First-principles data

GGA-PBEsol run on Ba3SiO5 (#140), O-site Br (next to 6 Ba), 1 in 20 (remark: doubtful: the moment doesn't fit the electron count, so bands are partly filled on this k-mesh) finished: calculated width of the largest electronic gap close to E_F = 3.798 eV, calculated HOMO-LUMO energy gap ΔE_HL = 0.000 eV
HSE run on Rb2AuBi (#63), Rb-site K, 1 in 16 finished: calculated width of the largest electronic gap close to E_F = 1.284 eV, calculated HOMO-LUMO energy gap ΔE_HL = 1.284 eV
HSE run on CuC3NH4I, neutral H vacancy (site 4 of 4) in a sheet, 40-atom cell (remark: doubtful) finished: calculated width of the largest electronic gap close to E_F = 1.305 eV
DD-r²SCANH run on Mg2Pb3S3Se2 (#8) finished: calculated width of the largest electronic gap close to E_F = 1.211 eV, calculated HOMO-LUMO energy gap ΔE_HL = 1.211 eV